transition-state theory on rev-vdW-DF2//r2SCAN+rVV10 (no better than guessing on published processes) predicts that the initial uptake of MoO2Cl2 after the inhibitor pyridine (100 Pa; a full layer wherever it stays) on clean copper (111) versus OH-terminated amorphous HfO$_{2}$ (6.7 OH/nm²) (precursor at 10 Pa) (remark: this method missed its lab check on sticking probabilities; first steps on ideal surfaces, not a film's selectivity; one patch of a glass that a learned potential made; the limits are for a further step that takes 1 s or no time; this approach missed its lab check on selectivity) has a lower limit of log10 of the uptake-rate ratio Cu(111)/HfO$_{2}$ at 250 °C of -6.0, a lower limit of log10 of the uptake-rate ratio Cu(111)/HfO$_{2}$ at 400 °C of -8.4, a lower limit of log10 of the uptake-rate ratio Cu(111)/HfO$_{2}$ at 550 °C of -9.5, an upper bound on log10 of the uptake-rate ratio, Cu(111) to HfO$_{2}$, at 250 °C of 0.0, an upper bound on log10 of the uptake-rate ratio, Cu(111) to HfO$_{2}$, at 400 °C of -0.1 and an upper bound on log10 of the uptake-rate ratio, Cu(111) to HfO$_{2}$, at 550 °C of -0.1.